First-principles data

| crystal | space group | system | functional | remark | result |
|---|---|---|---|---|---|
| ZrSi2 | Cmcm | dissolved Rh, rich limits set by the pure elements or spontaneous vacancies, ignoring other compounds | RPBE on r2SCAN geometries | the same calculation in r2SCAN missed its lab check | equilibrium activation energy of diffusion by Si vacancies, from its most stable site (Zr-rich) 1.55 eV; equilibrium activation energy of diffusion by Si vacancies, from its most stable site (Si-rich) 3.09 eV |
| titanium monosilicide | Pnma | Bi impurity, rich limits set by the pure elements or spontaneous vacancies, ignoring other compounds | PBEsol on r2SCAN geometries | the same calculation in r2SCAN missed its lab check; this route is in doubt | equilibrium activation energy of diffusion by Si vacancies, from its most stable site (Ti-rich) 3.83 eV; equilibrium activation energy of diffusion by Si vacancies, from its most stable site (Si-rich) 5.54 eV |